Calculated properties

compound	space group	system	theory	result
Pt	Fm-3m	neutral Pt vacancy, 27-atom cell	PBEsol	DOS near EF (about ±0.4 eV) 1.435 states/eV per atom
TiNbC	P3m1	Zr substituting for Nb, 1 in 9	PBE	DOS near EF (about ±0.4 eV) 0.813 states/eV per atom
CuPt-ordered Ga2PAs(11-20) surface	-	8.0 Å film	PBE	ionisation energy 5.2 eV
α-sodium disulfide(10-10) surface	P-62m	17.7 Å film	HSE06	calculated band gap Eg 1.5 eV